Calculated properties

We ran r²SCAN+rVV10 on tetragonal Ba1 Na2 S4 Sn1 in #121 and found that its net spin moment is 0.00 μ_B/atom.
When hexagonal C2 Mo1 Nb1 in #194 is calculated with r2SCAN, the net spin moment is 0.00 μ_B/atom.
We ran r2SCAN on tetragonal Mg1 Sc1 Zr2 in #123 and found that its net spin moment is 0.00 μ_B/atom.
When triclinic Nb1 O5 Ta1 in #2 is calculated with r²SCAN+D4, the net spin moment is 0.00 μ_B/atom.
We ran r²SCAN+D4 on α-GeTe in R3m and found that its net spin moment is 0.00 μ_B/atom.
We ran r2SCAN on Nb3CuB4 in Pmmm and found that its net spin moment is 0.00 μ_B/atom.
We ran r2SCAN on rhombohedral C3 Ti1 W2 in #166 and found that its net spin moment is 0.00 μ_B/atom.
When YAlN2 in P3m1 is calculated with r²SCAN+rVV10, the net spin moment is 0.00 μ_B/atom.
When ScNbB4 in Pmmm is calculated with r2SCAN, the net spin moment is 0.00 μ_B/atom.
We ran r2SCAN on tetragonal Ba1 O1 in #129 and found that its net spin moment is 0.00 μ_B/atom.
We ran r2SCAN on trigonal N3 Ta2 V1 in #143 (remark: the magnetic order is undecided) and found that its net spin moment is 0.00 μ_B/atom.
We ran HSE06 on orthorhombic In1 O4 Sb1 in #65 and found that its net spin moment is 0.00 μ_B/atom.
We ran r²SCAN+rVV10 on monoclinic I3 O3 Tl2 in #8 and found that its net spin moment is 0.00 μ_B/atom.
When tetragonal Ba1 P2 Pt2 in #139 is calculated with PBEsol, the net spin moment is 0.00 μ_B/atom.
When orthorhombic Cu1 Li3 S2 in #72 is calculated with r²SCAN+D4, the net spin moment is 0.00 μ_B/atom.
We ran r2SCAN on triclinic Mo1 O13 V4 in #1 and found that its net spin moment is 0.00 μ_B/atom.